Calculated properties

crystal	functional	remark	thermochemical threshold energy at 0 K [eV]
O⁻ + PBr2⁺ ion-pair channel of gas-phase POBr2 under electron impact	B2GP-PLYP-D3(BJ)//ωB97X-D3(BJ)	not checked against measurements	11.82